{"compound": "Si32P4O74 supercell representing PSG with Si/P = 8", "system": "reaction Si-O + HF → Si-F + H-O of one molecule with one Si-O bond, representative scissile bond of 1.6 Å, attacked Si center 4-fold coordinated by O, departing O 2-fold by Si with a bond angle of 156°", "method": "PBE0-D3(BJ) on r2SCAN+rVV10 geometries", "remark": "the glass is a bond-switching model", "computed band gap at Γ of the host cell before the molecule is added [eV]": 7.79, "computed E_g (supercell, Γ, pre-reaction complex) [eV]": 7.82, "computed Γ-point band gap of the cell at the transition state [eV]": 7.75, "computed zone-centre energy gap of the cell at the product geometry [eV]": 7.73}
{"compound": "amorphous SiO_x network with stoichiometry x = 1.5 (represented by Si44O66)", "system": "reaction Si-O + HF → Si-F + H-O of one molecule with one Si-O bond, at one 1.65 Å bond picked for a low product, with the attacked Si bonded to 2 O and 2 Si, and the leaving O to 2 Si at an angle of 153° to the bond", "method": "PBE0-D3(BJ) on r2SCAN+rVV10 geometries", "remark": "the glass is a bond-switching model", "computed band gap at Γ of the host cell before the molecule is added [eV]": 4.65, "computed E_g (supercell, Γ, pre-reaction complex) [eV]": 4.64, "computed Γ-point band gap of the cell at the transition state [eV]": 4.39, "computed zone-centre energy gap of the cell at the product geometry [eV]": 4.69}
{"compound": "Ta2O5 with an amorphous structure", "system": "reaction Ta-O + H2O → Ta-OH + H-O of one molecule with one Ta-O bond, representative scissile bond of 1.81 Å, attacked Ta center 5-fold coordinated by O, departing O 2-fold by Ta with a bond angle of 141°", "method": "PBE0-D3(BJ) on r2SCAN+rVV10 geometries", "remark": "a learned potential made the glass; the attacked bond doesn't fully break", "computed Γ-point band gap of the cell at the transition state [eV]": 5.50, "computed zone-centre energy gap of the cell at the product geometry [eV]": 5.55}
{"compound": "FSG dielectric (SiOF) with [F] = 7 at.% (Si36F8O68)", "system": "reaction Si-O + H2O → Si-OH + H-O of one molecule with one Si-O bond, representative scissile bond of 1.62 Å, attacked Si center 4-fold coordinated by O, departing O 2-fold by Si with a bond angle of 150°", "method": "PBE0-D3(BJ) on r2SCAN+rVV10 geometries", "remark": "the glass is a bond-switching model", "computed band gap at Γ of the host cell before the molecule is added [eV]": 8.47, "computed E_g (supercell, Γ, pre-reaction complex) [eV]": 7.64, "computed Γ-point band gap of the cell at the transition state [eV]": 8.03, "computed zone-centre energy gap of the cell at the product geometry [eV]": 8.10}
{"compound": "Si28B24N54C8H10 model of amorphous SiBCN with 8 at.% hydrogen", "system": "reaction Si-N + H2 → Si-H + H-N of one molecule with one Si-N bond, a single bond of length 1.82 Å selected for low TS energy, target Si bound to 4 N, departing N bound to 1 B plus 2 Si at 78° and 136° from the bond", "method": "PBE0-D3(BJ) on r2SCAN+rVV10 geometries", "remark": "the glass is a bond-switching model; this glass's gap and easiest reactions may be those of defects", "computed band gap at Γ of the host cell before the molecule is added [eV]": 4.09}
{"compound": "Si52N56H16 supercell representing Si-rich amorphous SiN:H with 13 at% H", "system": "reaction Si-N + H2O → Si-OH + H-N of one molecule with one Si-N bond, single site chosen for low TS energy: bond length 1.78 Å, attacked Si bound to 3 N and 1 Si, leaving N bound to 3 Si, Si–N–Si angles of 103° and 113° to the reacting bond", "method": "PBE0-D3(BJ) on r2SCAN+rVV10 geometries", "remark": "the glass is a bond-switching model", "computed band gap at Γ of the host cell before the molecule is added [eV]": 3.99, "computed E_g (supercell, Γ, pre-reaction complex) [eV]": 3.97, "computed Γ-point band gap of the cell at the transition state [eV]": 3.96, "computed zone-centre energy gap of the cell at the product geometry [eV]": 3.96}
{"compound": "hydrogenated amorphous silicon carbide (SiC:H) with 42% H (modelled as Si40C44H60)", "system": "reaction Si-H + NH3 → Si-NH2 + H2 of one molecule with one Si-H bond, at one 1.48 Å bond picked as typical, with the attacked Si bonded to 1 H, 1 C and 2 Si, and the leaving H to 1 Si", "method": "PBE0-D3(BJ) on r2SCAN+rVV10 geometries", "remark": "the glass is a bond-switching model; a higher saddle may lie on the way", "computed Γ-point band gap of the cell at the transition state [eV]": 4.02}
{"compound": "porous organosilicate glass (SiCOH) with two methyl groups to three Si (modelled as Si27C18O45H54)", "system": "reaction Si-O + HCl → Si-Cl + H-O of one molecule with one Si-O bond, at one 1.62 Å bond picked as typical, with the attacked Si bonded to 3 O and 1 C, and the leaving O to 2 Si at an angle of 150° to the bond", "method": "PBE0-D3(BJ) on r2SCAN+rVV10 geometries", "remark": "the glass is a bond-switching model", "computed band gap at Γ of the host cell before the molecule is added [eV]": 7.70, "computed E_g (supercell, Γ, pre-reaction complex) [eV]": 7.74, "computed Γ-point band gap of the cell at the transition state [eV]": 6.95, "computed zone-centre energy gap of the cell at the product geometry [eV]": 7.69}
{"compound": "amorphous HfO2", "system": "reaction Hf-O + CH3OH → Hf-OCH3 + H-O of one molecule with one Hf-O bond, at one 2.17 Å bond picked as typical, with the attacked Hf bonded to 7 O, and the leaving O to 4 Hf at angles of 101°, 106° and 130° to the bond", "method": "PBE0-D3(BJ) on r2SCAN+rVV10 geometries", "remark": "a learned potential made the glass; the attacked bond doesn't fully break", "computed zone-centre energy gap of the cell at the product geometry [eV]": 5.83}
{"compound": "hydrogenated amorphous silicon carbonitride (SiCN:H) with 39% H (modelled as Si36N22C28H54)", "system": "reaction Si-C + HBr → Si-Br + H-C of one molecule with one Si-C bond, at one 1.91 Å bond picked as typical, with the attacked Si bonded to 1 N and 3 C, and the leaving C to 4 Si at angles of 99°, 102° and 108° to the bond", "method": "PBE0-D3(BJ) on r2SCAN+rVV10 geometries", "remark": "the glass is a bond-switching model", "computed band gap at Γ of the host cell before the molecule is added [eV]": 5.46}
{"compound": "carbon-bridged OSG (SiCOH) with bridging CH2:O = 1:3 (model Si32C16O48H32)", "system": "reaction Si-O + HF → Si-F + H-O of one molecule with one Si-O bond, a single 1.62 Å bond, picked for its low TS energy, between the attacked Si (bound to 3 O, 1 C) and the leaving O (bound to 2 Si, bond angle 127°)", "method": "PBE0-D3(BJ) on r2SCAN+rVV10 geometries", "remark": "the glass is a bond-switching model; the attacked bond doesn't fully break", "computed Γ-point band gap of the cell at the transition state [eV]": 7.16, "computed zone-centre energy gap of the cell at the product geometry [eV]": 7.07}
{"compound": "SiO2 with an amorphous structure", "system": "reaction Si-O + HCl → Si-Cl + H-O of one molecule with one Si-O bond, representative scissile bond of 1.62 Å, attacked Si center 4-fold coordinated by O, departing O 2-fold by Si with a bond angle of 142°", "method": "PBE0-D3(BJ) on r2SCAN+rVV10 geometries", "remark": "a learned potential made the glass", "computed band gap at Γ of the host cell before the molecule is added [eV]": 8.30, "computed E_g (supercell, Γ, pre-reaction complex) [eV]": 7.76, "computed Γ-point band gap of the cell at the transition state [eV]": 7.12, "computed zone-centre energy gap of the cell at the product geometry [eV]": 7.80}
{"compound": "hydrogenated amorphous Si network (H12Si108) in which 10% of the atoms are H", "system": "reaction Si-Si + NH3 → Si-NH2 + H-Si of one molecule with one Si-Si bond, at one 2.48 Å bond picked for a low transition state, with the attacked Si bonded to 1 H and 3 Si, and the leaving Si to 4 Si at angles of 101°, 118° and 126° to the bond", "method": "PBE0-D3(BJ) on r2SCAN+rVV10 geometries", "remark": "a learned potential made the glass; the highest of 2 saddles", "computed Γ-point band gap of the cell at the transition state [eV]": 2.20}
{"compound": "amorphous La2Si2O7", "system": "reaction La-O + H2O → La-OH + H-O of one molecule with one La-O bond, at one 2.16 Å bond picked for a low transition state, with the attacked La bonded to 6 O, and the leaving O to 3 La at angles of 127° and 138° to the bond", "method": "r2SCAN+rVV10", "remark": "a learned potential made the glass; the attacked bond doesn't fully break; a higher saddle may lie on the way", "computed Γ-point band gap of the cell at the transition state [eV]": 4.77}
{"compound": "Si2N2O with an amorphous structure", "system": "reaction Si-O + NH3 → Si-NH2 + H-O of one molecule with one Si-O bond, one bond chosen as representative, 1.64 Å long, coordination 1 O + 3 N at the attacked Si and 2 Si at the leaving O, angle at that O 114°", "method": "PBE0-D3(BJ) on r2SCAN+rVV10 geometries", "remark": "a learned potential made the glass; the attacked bond doesn't fully break", "computed Γ-point band gap of the cell at the transition state [eV]": 5.01, "computed zone-centre energy gap of the cell at the product geometry [eV]": 5.02}
{"compound": "InGaZnO4 with an amorphous structure", "system": "reaction Ga-O + HF → Ga-F + H-O of one molecule with one Ga-O bond, single site picked for low TS energy, d(Ga–O) = 1.91 Å, attacked Ga coordination 5 O, leaving O coordination 2 Ga + 1 In, angles to the bond at that O = 104°, 105°", "method": "PBE0-D3(BJ) on r2SCAN+rVV10 geometries", "remark": "a learned potential made the glass; the molecule falls apart with no barrier", "computed zone-centre energy gap of the cell at the product geometry [eV]": 3.33}